{"compound": "Mg2FeGa3", "space_group": "No. 194", "system": "(10-10) surface, 4.5 Å thick layer", "method": "DFT-LDA", "electron work function [eV]": 3.73}
{"compound": "Zr2Ni2GeSb", "space_group": "No. 122", "system": "(110) surface, 8.4 Å thick layer", "method": "DFT (r2SCAN)", "electron work function [eV]": 4.16}
{"compound": "LiNbOsSn", "space_group": "F-43m", "system": "(110) surface, 13.4 Å film", "method": "vdW-DF3-opt1", "electron work function [eV]": 4.11}
{"compound": "MoCr3Rh4", "space_group": "No. 139", "system": "(100) surface, 5.6 Å thick layer", "method": "DFT (r2SCAN)", "remark": "not the ground state; doubtful", "electron work function [eV]": 4.60}
{"compound": "BaCuMnSe3", "space_group": "Cmcm", "system": "(110) surface, 7.6 Å film", "method": "DFT (r2SCAN)", "electron work function [eV]": 4.28}
{"compound": "Ti6TaIn5", "space_group": "No. 65", "system": "(010) surface, 19.7 Å thick layer", "method": "vdW-DF2", "electron work function [eV]": 4.09}
{"compound": "TiNb3C2P2", "space_group": "No. 156", "system": "(11-20) surface, 8.1 Å thick layer", "method": "DFT-LDA", "electron work function [eV]": 4.17}
{"compound": "Zr4AuAg", "space_group": "P4/mmm", "system": "(110) surface, 6.9 Å film", "method": "SG4", "electron work function [eV]": 3.64}
{"compound": "CaTi2Ir2", "space_group": "No. 139", "system": "(100) surface, 6.3 Å thick layer", "method": "DFT (r2SCAN)", "electron work function [eV]": 3.77}
{"compound": "PtAuAg2", "space_group": "No. 12", "system": "(010) surface, 4.2 Å thick layer", "method": "DFT-LDA", "electron work function [eV]": 4.95}
{"compound": "Ba5Mg4In4", "space_group": "C2/m", "system": "(101) surface, 9.4 Å film", "method": "hybrid DFT (HSE06)", "remark": "doubtful: the cells may differ in a second way, such as a distortion that only some of them made, so their differences needn't come from the stated change", "electron work function [eV]": 2.27}
{"compound": "molybdenum phosphide (MoP)", "system": "(110) slab, thickness of about 8 Å, with substitution of the outermost P by As", "method": "DFT (r2SCAN)", "electron work function [eV]": 4.43}
{"compound": "Bi", "space_group": "P63/mmc", "system": "(0001) surface, 10.4 Å film", "experiment": "Bi (R-3m): work function 4.23 eV (photoelectric)", "method": "GAM", "electron work function [eV]": 3.89}
{"compound": "Pd2Au3CuSn6", "space_group": "No. 12", "system": "(110) surface, 4.1 Å thick layer", "method": "hybrid DFT (HSE06)", "electron work function [eV]": 4.22}
{"compound": "TiNi2", "space_group": "No. 194", "system": "(10-10) surface, 8.1 Å thick layer", "method": "r2SCAN+rVV10", "electron work function [eV]": 4.26}
{"compound": "La5PtZn4", "space_group": "P4/mmm", "system": "(101) surface, 14.5 Å film", "method": "DFT (PBEsol)", "electron work function [eV]": 3.10}
{"compound": "Nb8Rh", "space_group": "No. 139", "system": "(110) surface, 13.7 Å thick layer", "method": "hybrid DFT (HSE06)", "electron work function [eV]": 4.64}
{"compound": "Y3Sb2S", "space_group": "No. 164", "system": "(10-10) surface, 3.6 Å thick layer", "method": "DFT (r2SCAN)", "electron work function [eV]": 4.21}
{"compound": "Cr8Ru5", "system": "(10-11) slab, thickness of about 8 Å, with substitution of the outermost Cr by Ta", "method": "hybrid DFT (HSE06)", "electron work function [eV]": 4.19}
{"compound": "Ru2Pt3", "space_group": "No. 166", "system": "(10-11) surface, 7.0 Å thick layer", "method": "DFT (r2SCAN)", "electron work function [eV]": 5.23}
{"compound": "Pd3Au4", "space_group": "No. 71", "system": "(010) surface, 3.9 Å thick layer", "method": "DFT (PBEsol)", "electron work function [eV]": 5.35}
{"compound": "Au5CuSn6", "space_group": "P-31m", "system": "(11-20) surface, 3.7 Å film", "method": "optPBE-vdW", "electron work function [eV]": 4.47}
{"compound": "Rh6Zn5B", "space_group": "No. 71", "system": "(001) surface, 18.4 Å thick layer", "method": "DFT (PBEsol)", "electron work function [eV]": 4.79}
{"compound": "SrMgPt2Si2", "space_group": "No. 164", "system": "(10-10) surface, 11.0 Å thick layer", "method": "r2SCAN+D3(BJ)-ATM+SOC", "electron work function [eV]": 4.45}